Relaxed structures from a DFT study of Hf at the coincidence interface of Mo(110) with Ti-terminated TiN(111)

They can include metastable forms and reference structures, such as a clean host or a free molecule. Learned potentials proposed many of the starting structures, and made any amorphous part.

A periodic cell (HfMo83N39Ti52), relaxed in r2SCAN with the first 40 atoms held:
175
Lattice="7.2762 2.5725 0 -1.819 12.8626 0 1.4082 1.3979 23.1221" pbc="T T T"
N 3.259 3.461 18.85
N 6.189 3.461 18.849
N 0.016 13.747 18.849
N 1.681 6.017 18.855
N 4.643 6.024 18.851
N 7.595 6.029 18.851
N 3.031 8.578 18.867
N 5.992 8.583 18.862
N 7.358 11.148 18.868
N 1.496 11.155 18.86
N 4.421 11.15 18.865
N 2.935 13.741 18.851
N 5.852 13.734 18.855
Ti 1.846 2.611 20.042
Ti 4.768 2.605 20.049
Ti 3.209 5.189 20.025
Ti 6.176 5.189 20.032
Ti 1.546 7.737 20.031
Ti 4.521 7.745 20.024
Ti 7.502 7.755 20.022
Ti 2.92 10.304 20.05
Ti 5.861 10.306 20.041
Ti -0.001 10.304 20.053
Ti 1.472 12.885 20.053
Ti 4.369 12.88 20.054
Ti 5.852 15.462 20.052
Mo 3.229 3.897 22.427
Mo 5.931 3.897 22.409
Mo 2.426 6.517 22.389
Mo 5.132 6.501 22.402
Mo 7.82 6.482 22.423
Mo 1.534 9.121 22.399
Mo 4.26 9.118 22.399
Mo 6.982 9.105 22.392
Mo 0.562 11.66 22.371
Mo 3.323 11.675 22.378
Mo 6.073 11.687 22.39
Mo -0.437 14.193 22.389
Mo 2.311 14.204 22.375
Mo 5.072 14.217 22.37
Mo 0.953 1.241 1.489
Mo 0.056 3.823 1.526
Mo 2.775 3.821 1.515
Mo 5.501 3.818 1.502
Mo 1.893 6.396 1.505
Mo 4.614 6.396 1.518
Mo 0.98 8.977 1.467
Mo 3.714 8.971 1.479
Mo 6.445 8.971 1.486
Mo 0.051 11.543 1.464
Mo 2.784 11.548 1.461
Mo 5.519 11.549 1.464
Mo 1.864 14.108 1.483
Mo 4.594 14.11 1.469
Mo 1.881 2.538 3.726
Mo 4.609 2.534 3.71
Mo 0.963 5.115 3.716
Mo 3.699 5.109 3.716
Mo 6.434 5.104 3.72
Mo 0.055 7.687 3.701
Mo 2.781 7.689 3.705
Mo 5.511 7.684 3.721
Mo -0.85 10.258 3.69
Mo 1.88 10.257 3.695
Mo 4.607 10.259 3.698
Mo 0.965 12.829 3.702
Mo 3.696 12.83 3.696
Mo 5.514 15.401 3.706
Mo 2.769 3.805 5.92
Mo 1.873 6.406 5.938
Mo 4.621 6.421 5.914
Mo 0.962 8.98 5.921
Mo 3.7 8.98 5.93
Mo 6.429 8.985 5.931
Mo 0.061 11.544 5.937
Mo 2.787 11.549 5.931
Mo 5.514 11.551 5.93
Mo 1.883 14.11 5.947
Mo 4.617 14.114 5.936
Mo 0.972 1.243 5.951
Mo 0.056 3.827 5.952
Mo 5.522 3.82 5.954
Mo 0.044 7.697 8.146
Mo -0.835 10.262 8.149
Mo 1.89 10.26 8.135
Mo 4.611 10.266 8.134
Mo 1.875 2.53 8.199
Mo 4.636 2.495 8.19
Mo 0.904 5.12 8.181
Hf 3.684 5.113 8.193
Mo 6.469 5.099 8.199
Mo 2.75 7.738 8.156
Mo 5.506 7.697 8.174
Mo 0.976 12.833 8.169
Mo 3.71 12.839 8.159
Mo 5.533 15.399 8.185
Mo 1.021 1.255 10.42
Mo 5.533 3.827 10.422
Mo 1.817 6.356 10.393
Mo 4.547 6.395 10.443
Mo 7.284 6.374 10.411
Mo 0.926 8.975 10.4
Mo 3.639 8.958 10.397
Mo 6.365 8.954 10.397
Mo 0.132 11.578 10.365
Mo 2.823 11.575 10.357
Mo 5.507 11.56 10.373
Mo 1.958 14.138 10.407
Mo 4.698 14.146 10.394
Mo 2.746 3.798 10.453
Ti 1.811 2.595 12.733
Ti 4.709 2.589 12.74
Ti 0.346 5.176 12.741
Ti 3.273 5.176 12.743
Ti 6.188 5.171 12.74
Ti 1.423 12.872 12.738
Ti 4.358 12.867 12.749
Ti 5.787 15.45 12.733
Ti 1.709 7.743 12.756
Ti 4.678 7.746 12.754
Ti 0.042 10.29 12.76
Ti 3.021 10.296 12.762
Ti 6.004 10.305 12.764
N 3.258 1.734 13.936
N 1.776 4.326 13.927
N 4.699 4.319 13.93
N 7.615 4.312 13.935
N 0.227 6.901 13.918
N 3.182 6.904 13.921
N 6.125 6.902 13.922
N 1.575 9.46 13.931
N 4.54 9.47 13.926
N 0.01 12.018 13.936
N 2.945 12.021 13.935
N 5.893 12.027 13.935
N 4.36 14.591 13.938
Ti 3.224 3.461 15.134
Ti 6.15 3.455 15.132
Ti 1.703 6.044 15.137
Ti 4.641 6.041 15.138
Ti 7.572 6.037 15.137
Ti 0.138 8.604 15.142
Ti 3.09 8.611 15.142
Ti 6.037 8.613 15.14
Ti 1.515 11.167 15.135
Ti 4.463 11.172 15.139
Ti -0.018 13.741 15.129
Ti 2.911 13.737 15.131
Ti 5.847 13.739 15.131
N 1.793 2.596 16.389
N 4.721 2.595 16.392
N 3.199 5.169 16.386
N 6.137 5.169 16.387
N 1.631 7.74 16.394
N 4.582 7.74 16.39
N 7.531 7.741 16.387
N 0.067 10.31 16.401
N 3.009 10.311 16.401
N 5.956 10.312 16.398
N 1.478 12.883 16.398
N 4.408 12.883 16.4
N 5.828 15.456 16.395
Ti 1.749 4.311 17.649
Ti 3.123 6.874 17.644
Ti 6.075 6.879 17.647
Ti 4.503 9.437 17.648
Ti 7.448 9.44 17.646
Ti 4.694 4.313 17.654
Ti 7.632 4.314 17.656
Ti 1.562 9.437 17.651
Ti 0.047 12.02 17.655
Ti 2.974 12.015 17.653
Ti 5.904 12.012 17.652
Ti 1.469 14.602 17.658
Ti 4.398 14.597 17.656

A periodic cell (HfMo83N39Ti52), relaxed in r2SCAN with the first 40 atoms held:
175
Lattice="7.2762 2.5725 0 -1.819 12.8626 0 1.4082 1.3979 23.1221" pbc="T T T"
N 3.259 3.461 18.85
N 6.189 3.461 18.849
N 0.016 13.747 18.849
N 1.681 6.017 18.855
N 4.643 6.024 18.851
N 7.595 6.029 18.851
N 3.031 8.578 18.867
N 5.992 8.583 18.862
N 7.358 11.148 18.868
N 1.496 11.155 18.86
N 4.421 11.15 18.865
N 2.935 13.741 18.851
N 5.852 13.734 18.855
Ti 1.846 2.611 20.042
Ti 4.768 2.605 20.049
Ti 3.209 5.189 20.025
Ti 6.176 5.189 20.032
Ti 1.546 7.737 20.031
Ti 4.521 7.745 20.024
Ti 7.502 7.755 20.022
Ti 2.92 10.304 20.05
Ti 5.861 10.306 20.041
Ti -0.001 10.304 20.053
Ti 1.472 12.885 20.053
Ti 4.369 12.88 20.054
Ti 5.852 15.462 20.052
Mo 3.229 3.897 22.427
Mo 5.931 3.897 22.409
Mo 2.426 6.517 22.389
Mo 5.132 6.501 22.402
Mo 7.82 6.482 22.423
Mo 1.534 9.121 22.399
Mo 4.26 9.118 22.399
Mo 6.982 9.105 22.392
Mo 0.562 11.66 22.371
Mo 3.323 11.675 22.378
Mo 6.073 11.687 22.39
Mo -0.437 14.193 22.389
Mo 2.311 14.204 22.375
Mo 5.072 14.217 22.37
Mo 0.955 1.243 1.488
Mo 0.057 3.823 1.52
Mo 2.776 3.82 1.511
Mo 5.501 3.819 1.502
Mo 1.894 6.396 1.505
Mo 4.615 6.395 1.516
Mo 0.981 8.974 1.466
Mo 3.714 8.972 1.477
Mo 6.444 8.969 1.487
Mo 0.05 11.543 1.463
Mo 2.785 11.547 1.46
Mo 5.521 11.548 1.464
Mo 1.865 14.106 1.481
Mo 4.594 14.112 1.467
Mo 1.879 2.534 3.716
Mo 4.604 2.536 3.71
Mo 0.969 5.107 3.712
Mo 3.7 5.109 3.723
Mo 6.429 5.104 3.717
Mo 0.061 7.684 3.707
Mo 2.787 7.684 3.708
Mo 5.516 7.683 3.713
Mo -0.85 10.257 3.687
Mo 1.88 10.257 3.693
Mo 4.61 10.256 3.697
Mo 0.963 12.829 3.695
Mo 3.696 12.827 3.695
Mo 5.51 15.399 3.705
Mo 0.974 1.253 5.945
Mo 0.062 3.826 5.949
Mo 1.885 6.4 5.946
Mo 4.614 6.393 5.939
Mo 0.963 8.977 5.917
Mo 3.699 8.97 5.919
Mo 6.435 8.966 5.929
Mo 0.058 11.546 5.928
Mo 2.78 11.549 5.92
Mo 5.512 11.543 5.929
Mo 1.884 14.116 5.942
Mo 4.611 14.116 5.935
Mo 2.789 3.826 5.953
Mo 5.52 3.825 5.952
Mo 0.045 7.687 8.133
Mo 2.752 7.661 8.112
Mo -0.835 10.274 8.131
Mo 1.885 10.265 8.128
Mo 4.615 10.275 8.102
Mo 3.713 12.844 8.147
Mo 1.887 2.534 8.186
Mo 4.62 2.542 8.178
Mo 0.96 5.096 8.17
Mo 3.694 5.097 8.177
Mo 6.437 5.1 8.175
Mo 5.5 7.676 8.163
Mo 0.978 12.843 8.152
Mo 5.531 15.41 8.172
Mo 1.024 1.271 10.405
Mo 2.771 3.808 10.405
Mo 5.539 3.829 10.407
Mo 1.816 6.348 10.377
Mo 4.588 6.312 10.38
Mo 7.303 6.363 10.398
Mo 6.451 8.927 10.383
Mo 0.835 8.971 10.387
Hf 3.651 8.957 10.396
Mo 0.118 11.591 10.359
Mo 2.785 11.638 10.357
Mo 5.493 11.564 10.371
Mo 1.958 14.149 10.395
Mo 4.694 14.161 10.378
Ti 1.811 2.598 12.729
Ti 4.706 2.596 12.731
Ti 0.347 5.171 12.744
Ti 3.273 5.177 12.729
Ti 6.191 5.167 12.734
Ti 1.417 12.885 12.744
Ti 4.358 12.877 12.749
Ti 5.786 15.453 12.732
Ti 1.699 7.739 12.756
Ti 4.682 7.728 12.778
Ti 0.044 10.296 12.756
Ti 3.006 10.329 12.8
Ti 6 10.307 12.763
N 3.257 1.739 13.935
N 1.779 4.326 13.922
N 4.697 4.32 13.925
N 7.617 4.314 13.932
N 0.224 6.9 13.919
N 3.175 6.901 13.922
N 6.125 6.897 13.924
N 1.57 9.461 13.936
N 4.539 9.47 13.929
N 0.009 12.022 13.936
N 2.944 12.031 13.943
N 5.893 12.03 13.932
N 4.36 14.596 13.935
Ti 3.223 3.461 15.13
Ti 6.149 3.455 15.13
Ti 1.702 6.043 15.137
Ti 4.641 6.038 15.138
Ti 7.572 6.037 15.136
Ti 0.138 8.606 15.141
Ti 3.09 8.612 15.144
Ti 6.031 8.617 15.14
Ti 1.511 11.172 15.141
Ti 4.464 11.171 15.141
Ti -0.021 13.744 15.13
Ti 2.911 13.74 15.131
Ti 5.847 13.74 15.131
N 1.794 2.598 16.389
N 4.72 2.598 16.391
N 3.197 5.169 16.385
N 6.137 5.168 16.387
N 1.629 7.74 16.394
N 4.581 7.739 16.391
N 7.53 7.742 16.386
N 0.065 10.311 16.402
N 3.008 10.313 16.402
N 5.957 10.313 16.399
N 1.477 12.886 16.399
N 4.407 12.884 16.401
N 5.827 15.458 16.394
Ti 3.122 6.874 17.645
Ti 6.075 6.879 17.646
Ti 4.503 9.437 17.65
Ti 7.449 9.44 17.647
Ti 1.749 4.31 17.65
Ti 4.693 4.314 17.653
Ti 7.632 4.314 17.656
Ti 1.562 9.437 17.651
Ti 0.047 12.021 17.655
Ti 2.974 12.016 17.654
Ti 5.904 12.014 17.654
Ti 1.47 14.603 17.658
Ti 4.398 14.599 17.656

A periodic cell (HfMo83N39Ti52), relaxed in r2SCAN with the first 40 atoms held:
175
Lattice="7.2762 2.5725 0 -1.819 12.8626 0 1.4082 1.3979 23.1221" pbc="T T T"
N 3.259 3.461 18.85
N 6.189 3.461 18.849
N 0.016 13.747 18.849
N 1.681 6.017 18.855
N 4.643 6.024 18.851
N 7.595 6.029 18.851
N 3.031 8.578 18.867
N 5.992 8.583 18.862
N 7.358 11.148 18.868
N 1.496 11.155 18.86
N 4.421 11.15 18.865
N 2.935 13.741 18.851
N 5.852 13.734 18.855
Ti 1.846 2.611 20.042
Ti 4.768 2.605 20.049
Ti 3.209 5.189 20.025
Ti 6.176 5.189 20.032
Ti 1.546 7.737 20.031
Ti 4.521 7.745 20.024
Ti 7.502 7.755 20.022
Ti 2.92 10.304 20.05
Ti 5.861 10.306 20.041
Ti -0.001 10.304 20.053
Ti 1.472 12.885 20.053
Ti 4.369 12.88 20.054
Ti 5.852 15.462 20.052
Mo 3.229 3.897 22.427
Mo 5.931 3.897 22.409
Mo 2.426 6.517 22.389
Mo 5.132 6.501 22.402
Mo 7.82 6.482 22.423
Mo 1.534 9.121 22.399
Mo 4.26 9.118 22.399
Mo 6.982 9.105 22.392
Mo 0.562 11.66 22.371
Mo 3.323 11.675 22.378
Mo 6.073 11.687 22.39
Mo -0.437 14.193 22.389
Mo 2.311 14.204 22.375
Mo 5.072 14.217 22.37
Mo 0.952 1.243 1.492
Mo 0.055 3.822 1.518
Mo 2.773 3.822 1.514
Mo 5.499 3.819 1.499
Mo 1.893 6.395 1.504
Mo 4.614 6.395 1.517
Mo 0.978 8.975 1.469
Mo 3.711 8.972 1.475
Mo 6.443 8.97 1.49
Mo 0.049 11.543 1.463
Mo 2.784 11.546 1.462
Mo 5.52 11.548 1.462
Mo 1.862 14.108 1.477
Mo 4.593 14.111 1.47
Mo 1.875 2.535 3.716
Mo 4.599 2.536 3.71
Mo 0.965 5.111 3.72
Mo 3.696 5.106 3.718
Mo 6.426 5.107 3.72
Mo 0.057 7.684 3.702
Mo 2.784 7.683 3.708
Mo 5.511 7.681 3.708
Mo -0.854 10.256 3.691
Mo 1.877 10.256 3.694
Mo 4.606 10.256 3.702
Mo 0.96 12.827 3.7
Mo 3.691 12.829 3.688
Mo 5.505 15.401 3.702
Mo 0.966 1.253 5.948
Mo 5.512 3.825 5.95
Mo 1.881 6.394 5.936
Mo 4.605 6.397 5.946
Mo 0.965 8.971 5.915
Mo 3.701 8.966 5.924
Mo 6.428 8.973 5.94
Mo 0.048 11.549 5.923
Mo 2.777 11.543 5.93
Mo 5.503 11.55 5.916
Mo 1.878 14.115 5.941
Mo 4.603 14.117 5.934
Mo 0.054 3.826 5.95
Mo 2.783 3.825 5.953
Mo 0.022 7.664 8.105
Mo -0.843 10.267 8.133
Mo 1.89 10.277 8.1
Mo 4.595 10.256 8.125
Mo 3.705 12.846 8.145
Mo 1.879 2.537 8.183
Mo 4.611 2.543 8.18
Mo 0.952 5.099 8.173
Mo 3.694 5.1 8.173
Mo 6.422 5.104 8.187
Mo 2.764 7.677 8.151
Mo 5.496 7.671 8.16
Mo 0.974 12.846 8.155
Mo 5.515 15.414 8.161
Mo 1.018 1.273 10.405
Mo 2.769 3.814 10.405
Mo 5.531 3.83 10.408
Mo 1.846 6.304 10.38
Mo 4.551 6.354 10.388
Mo 7.284 6.366 10.397
Mo 3.723 8.943 10.387
Mo 6.359 8.926 10.385
Hf 0.913 8.969 10.392
Mo 0.081 11.639 10.356
Mo 2.796 11.581 10.351
Mo 5.398 11.558 10.375
Mo 1.951 14.154 10.395
Mo 4.674 14.161 10.377
Ti 1.81 2.599 12.73
Ti 4.706 2.595 12.73
Ti 0.346 5.173 12.735
Ti 3.28 5.168 12.736
Ti 6.186 5.174 12.73
Ti 1.425 12.883 12.737
Ti 5.781 15.461 12.739
Ti 1.718 7.716 12.796
Ti 4.676 7.742 12.751
Ti 0.034 10.321 12.789
Ti 3.033 10.301 12.762
Ti 6.01 10.303 12.763
Ti 4.364 12.873 12.751
N 3.259 1.737 13.933
N 1.777 4.324 13.922
N 4.7 4.32 13.928
N 7.616 4.316 13.932
N 0.224 6.895 13.927
N 3.185 6.896 13.924
N 6.125 6.901 13.919
N 1.579 9.464 13.93
N 4.544 9.466 13.926
N 0.011 12.028 13.941
N 2.949 12.026 13.932
N 5.893 12.027 13.937
N 4.36 14.596 13.937
Ti 3.224 3.459 15.131
Ti 6.149 3.458 15.131
Ti 1.705 6.038 15.141
Ti 4.64 6.04 15.137
Ti 7.573 6.036 15.131
Ti 0.142 8.607 15.146
Ti 3.086 8.614 15.142
Ti 6.038 8.614 15.14
Ti 1.519 11.165 15.134
Ti 4.467 11.175 15.139
Ti -0.018 13.743 15.13
Ti 2.913 13.74 15.13
Ti 5.848 13.743 15.137
N 1.793 2.598 16.388
N 4.721 2.596 16.391
N 3.201 5.167 16.387
N 6.138 5.17 16.386
N 1.632 7.739 16.396
N 4.582 7.74 16.389
N 7.531 7.739 16.387
N 0.068 10.312 16.402
N 3.011 10.312 16.401
N 5.957 10.312 16.399
N 1.478 12.884 16.397
N 4.408 12.883 16.401
N 5.827 15.459 16.396
Ti 1.749 4.311 17.649
Ti 3.123 6.874 17.645
Ti 6.076 6.878 17.646
Ti 4.504 9.437 17.649
Ti 7.449 9.441 17.647
Ti 4.694 4.313 17.653
Ti 7.633 4.314 17.657
Ti 1.563 9.438 17.651
Ti 0.049 12.021 17.655
Ti 2.975 12.017 17.654
Ti 5.904 12.012 17.653
Ti 1.47 14.603 17.657
Ti 4.398 14.598 17.656

A periodic cell (HfMo83N39Ti52), relaxed in r2SCAN with the first 40 atoms held:
175
Lattice="7.2762 2.5725 0 -1.819 12.8626 0 1.4082 1.3979 23.1221" pbc="T T T"
N 3.259 3.461 18.85
N 6.189 3.461 18.849
N 0.016 13.747 18.849
N 1.681 6.017 18.855
N 4.643 6.024 18.851
N 7.595 6.029 18.851
N 3.031 8.578 18.867
N 5.992 8.583 18.862
N 7.358 11.148 18.868
N 1.496 11.155 18.86
N 4.421 11.15 18.865
N 2.935 13.741 18.851
N 5.852 13.734 18.855
Ti 1.846 2.611 20.042
Ti 4.768 2.605 20.049
Ti 3.209 5.189 20.025
Ti 6.176 5.189 20.032
Ti 1.546 7.737 20.031
Ti 4.521 7.745 20.024
Ti 7.502 7.755 20.022
Ti 2.92 10.304 20.05
Ti 5.861 10.306 20.041
Ti -0.001 10.304 20.053
Ti 1.472 12.885 20.053
Ti 4.369 12.88 20.054
Ti 5.852 15.462 20.052
Mo 3.229 3.897 22.427
Mo 5.931 3.897 22.409
Mo 2.426 6.517 22.389
Mo 5.132 6.501 22.402
Mo 7.82 6.482 22.423
Mo 1.534 9.121 22.399
Mo 4.26 9.118 22.399
Mo 6.982 9.105 22.392
Mo 0.562 11.66 22.371
Mo 3.323 11.675 22.378
Mo 6.073 11.687 22.39
Mo -0.437 14.193 22.389
Mo 2.311 14.204 22.375
Mo 5.072 14.217 22.37
Mo 0.957 1.244 1.492
Mo 0.059 3.822 1.519
Mo 2.78 3.821 1.513
Mo 5.504 3.817 1.498
Mo 1.896 6.396 1.502
Mo 4.618 6.397 1.517
Mo 0.984 8.975 1.47
Mo 3.718 8.972 1.475
Mo 6.449 8.97 1.49
Mo 0.053 11.544 1.461
Mo 2.787 11.547 1.461
Mo 5.524 11.549 1.462
Mo 1.869 14.107 1.478
Mo 4.598 14.11 1.471
Mo 1.885 2.531 3.713
Mo 4.61 2.535 3.71
Mo 0.976 5.109 3.717
Mo 3.705 5.105 3.714
Mo 6.435 5.108 3.723
Mo 0.066 7.684 3.702
Mo 2.793 7.684 3.714
Mo 5.521 7.683 3.713
Mo -0.842 10.254 3.693
Mo 1.885 10.257 3.688
Mo 4.614 10.257 3.697
Mo 0.969 12.827 3.698
Mo 3.701 12.829 3.69
Mo 5.516 15.399 3.704
Mo 0.984 1.252 5.947
Mo 0.074 3.82 5.942
Mo 1.894 6.393 5.933
Mo 0.974 8.969 5.93
Mo 3.701 8.976 5.921
Mo 6.436 8.97 5.925
Mo 0.068 11.544 5.929
Mo 2.793 11.547 5.925
Mo 5.517 11.548 5.919
Mo 1.894 14.115 5.939
Mo 4.62 14.116 5.936
Mo 2.799 3.826 5.952
Mo 5.528 3.824 5.952
Mo 4.62 6.4 5.951
Mo 0.07 7.702 8.109
Mo 2.779 7.688 8.146
Mo 5.489 7.657 8.119
Mo -0.825 10.269 8.138
Mo 1.897 10.273 8.12
Mo 4.615 10.263 8.132
Mo 3.72 12.841 8.145
Mo 1.906 2.528 8.174
Mo 4.63 2.537 8.181
Mo 0.968 5.102 8.172
Mo 3.706 5.092 8.175
Mo 6.439 5.096 8.179
Mo 0.995 12.839 8.163
Mo 5.541 15.408 8.171
Mo 1.034 1.27 10.404
Mo 2.795 3.803 10.406
Mo 5.543 3.822 10.408
Mo 1.911 6.344 10.377
Mo 7.345 6.322 10.387
Mo 4.561 6.354 10.379
Hf 6.397 8.947 10.399
Mo 0.937 8.978 10.384
Mo 3.575 8.958 10.386
Mo 0.145 11.59 10.361
Mo 2.826 11.584 10.353
Mo 5.489 11.626 10.379
Mo 1.968 14.145 10.397
Mo 4.705 14.158 10.38
Ti 1.815 2.593 12.734
Ti 4.707 2.594 12.729
Ti 3.275 5.171 12.738
Ti 6.184 5.176 12.727
Ti 1.421 12.876 12.737
Ti 5.786 15.455 12.732
Ti 0.35 5.163 12.761
Ti 1.684 7.743 12.757
Ti 4.654 7.742 12.753
Ti 0.035 10.301 12.76
Ti 3.018 10.298 12.756
Ti 5.98 10.338 12.808
Ti 4.35 12.88 12.753
N 3.258 1.736 13.934
N 1.777 4.324 13.926
N 4.699 4.322 13.925
N 7.614 4.315 13.928
N 0.219 6.902 13.929
N 3.171 6.904 13.916
N 6.115 6.902 13.923
N 1.57 9.464 13.928
N 4.529 9.466 13.934
N 0.008 12.022 13.936
N 2.941 12.024 13.934
N 5.887 12.036 13.946
N 4.357 14.598 13.937
Ti 3.223 3.461 15.134
Ti 6.147 3.458 15.128
Ti 1.696 6.045 15.137
Ti 4.637 6.042 15.135
Ti 7.572 6.036 15.135
Ti 0.137 8.605 15.147
Ti 3.084 8.612 15.138
Ti 6.035 8.614 15.144
Ti 1.511 11.169 15.134
Ti 4.454 11.176 15.145
Ti -0.021 13.742 15.129
Ti 2.907 13.742 15.13
Ti 5.845 13.74 15.134
N 1.792 2.596 16.389
N 4.721 2.597 16.392
N 3.196 5.17 16.385
N 6.134 5.17 16.384
N 1.629 7.74 16.395
N 4.578 7.74 16.389
N 7.528 7.74 16.388
N 0.065 10.312 16.402
N 3.005 10.311 16.401
N 5.953 10.313 16.401
N 1.476 12.884 16.397
N 4.405 12.886 16.402
N 5.826 15.46 16.394
Ti 1.748 4.311 17.649
Ti 3.122 6.873 17.645
Ti 6.074 6.879 17.646
Ti 4.502 9.438 17.65
Ti 7.447 9.441 17.648
Ti 4.693 4.313 17.653
Ti 7.632 4.315 17.656
Ti 1.561 9.439 17.652
Ti 0.047 12.021 17.655
Ti 2.973 12.017 17.655
Ti 5.903 12.013 17.654
Ti 1.469 14.603 17.656
Ti 4.397 14.599 17.657

A periodic cell (HfMo83N39Ti52), relaxed in r2SCAN with the first 40 atoms held:
175
Lattice="7.2762 2.5725 0 -1.819 12.8626 0 1.4082 1.3979 23.1221" pbc="T T T"
N 3.259 3.461 18.85
N 6.189 3.461 18.849
N 0.016 13.747 18.849
N 1.681 6.017 18.855
N 4.643 6.024 18.851
N 7.595 6.029 18.851
N 3.031 8.578 18.867
N 5.992 8.583 18.862
N 7.358 11.148 18.868
N 1.496 11.155 18.86
N 4.421 11.15 18.865
N 2.935 13.741 18.851
N 5.852 13.734 18.855
Ti 1.846 2.611 20.042
Ti 4.768 2.605 20.049
Ti 3.209 5.189 20.025
Ti 6.176 5.189 20.032
Ti 1.546 7.737 20.031
Ti 4.521 7.745 20.024
Ti 7.502 7.755 20.022
Ti 2.92 10.304 20.05
Ti 5.861 10.306 20.041
Ti -0.001 10.304 20.053
Ti 1.472 12.885 20.053
Ti 4.369 12.88 20.054
Ti 5.852 15.462 20.052
Mo 3.229 3.897 22.427
Mo 5.931 3.897 22.409
Mo 2.426 6.517 22.389
Mo 5.132 6.501 22.402
Mo 7.82 6.482 22.423
Mo 1.534 9.121 22.399
Mo 4.26 9.118 22.399
Mo 6.982 9.105 22.392
Mo 0.562 11.66 22.371
Mo 3.323 11.675 22.378
Mo 6.073 11.687 22.39
Mo -0.437 14.193 22.389
Mo 2.311 14.204 22.375
Mo 5.072 14.217 22.37
Mo 0.953 1.245 1.488
Mo 0.055 3.822 1.521
Mo 2.775 3.821 1.512
Mo 5.5 3.817 1.505
Mo 1.895 6.394 1.505
Mo 4.614 6.394 1.517
Mo 0.98 8.971 1.465
Mo 3.713 8.972 1.48
Mo 6.445 8.966 1.488
Mo 0.05 11.542 1.469
Mo 2.784 11.546 1.463
Mo 5.521 11.546 1.464
Mo 1.863 14.107 1.48
Mo 4.593 14.11 1.472
Mo 1.873 2.534 3.718
Mo 4.595 2.538 3.71
Mo 0.968 5.108 3.718
Mo 3.697 5.106 3.724
Mo 6.426 5.106 3.725
Mo 0.064 7.681 3.702
Mo 2.788 7.681 3.71
Mo 5.515 7.682 3.716
Mo -0.845 10.251 3.688
Mo 1.883 10.256 3.701
Mo 4.615 10.251 3.694
Mo 0.957 12.83 3.697
Mo 3.695 12.827 3.688
Mo 5.506 15.397 3.714
Mo 1.878 6.392 5.949
Mo 0.968 8.956 5.921
Mo 3.698 8.96 5.931
Mo 6.434 8.961 5.931
Mo 0.06 11.543 5.929
Mo 2.771 11.522 5.891
Mo 5.52 11.536 5.922
Mo 1.878 14.12 5.944
Mo 4.627 14.137 5.901
Mo 0.971 1.262 5.95
Mo 0.054 3.826 5.959
Mo 2.779 3.828 5.954
Mo 5.517 3.83 5.959
Mo 4.603 6.395 5.954
Mo 0.045 7.675 8.149
Mo 1.875 10.246 8.137
Mo 4.618 10.206 8.134
Mo -0.784 10.25 8.141
Mo 1.88 2.545 8.198
Mo 4.599 2.586 8.19
Mo 0.953 5.106 8.186
Mo 3.692 5.103 8.192
Mo 6.433 5.11 8.195
Mo 2.759 7.677 8.16
Mo 5.492 7.682 8.174
Mo 0.941 12.842 8.174
Hf 3.721 12.83 8.161
Mo 5.538 15.414 8.186
Mo 1.026 1.286 10.42
Mo 2.767 3.821 10.42
Mo 5.536 3.836 10.419
Mo 1.809 6.353 10.386
Mo 4.541 6.36 10.392
Mo 7.288 6.376 10.403
Mo 0.915 8.946 10.402
Mo 3.635 8.938 10.399
Mo 6.359 8.924 10.396
Mo 2.804 11.537 10.408
Mo 0.129 11.581 10.37
Mo 5.489 11.553 10.384
Mo 1.96 14.149 10.411
Mo 4.716 14.171 10.422
Ti 1.809 2.6 12.733
Ti 4.703 2.599 12.738
Ti 0.346 5.179 12.74
Ti 3.274 5.179 12.735
Ti 6.186 5.177 12.732
Ti 4.674 7.748 12.749
Ti 1.422 12.879 12.746
Ti 5.786 15.454 12.734
Ti 1.705 7.744 12.759
Ti 0.045 10.296 12.758
Ti 3.02 10.294 12.772
Ti 6.005 10.308 12.759
Ti 4.359 12.87 12.757
N 3.257 1.737 13.937
N 1.776 4.33 13.923
N 4.698 4.324 13.928
N 7.615 4.317 13.933
N 0.226 6.902 13.917
N 3.181 6.906 13.917
N 6.123 6.906 13.918
N 1.573 9.461 13.934
N 4.543 9.467 13.926
N 0.008 12.02 13.936
N 2.945 12.023 13.938
N 5.894 12.028 13.934
N 4.358 14.597 13.938
Ti 3.223 3.463 15.132
Ti 6.149 3.458 15.131
Ti 1.703 6.046 15.137
Ti 4.64 6.042 15.133
Ti 7.572 6.04 15.132
Ti 0.138 8.606 15.143
Ti 3.089 8.611 15.143
Ti 6.036 8.617 15.139
Ti 1.514 11.171 15.138
Ti 4.462 11.174 15.14
Ti -0.02 13.745 15.13
Ti 2.911 13.741 15.132
Ti 5.847 13.742 15.133
N 1.792 2.598 16.388
N 4.72 2.598 16.391
N 3.199 5.17 16.385
N 6.137 5.171 16.386
N 1.63 7.74 16.394
N 4.582 7.741 16.389
N 7.53 7.742 16.386
N 0.066 10.311 16.401
N 3.009 10.312 16.402
N 5.956 10.313 16.398
N 1.477 12.884 16.398
N 4.408 12.884 16.401
N 5.827 15.458 16.395
Ti 1.748 4.311 17.649
Ti 3.123 6.874 17.644
Ti 6.075 6.879 17.645
Ti 4.503 9.438 17.648
Ti 7.449 9.44 17.646
Ti 4.693 4.314 17.653
Ti 7.632 4.314 17.655
Ti 1.563 9.437 17.65
Ti 0.047 12.021 17.655
Ti 2.974 12.016 17.654
Ti 5.904 12.012 17.652
Ti 1.47 14.603 17.657
Ti 4.398 14.598 17.656
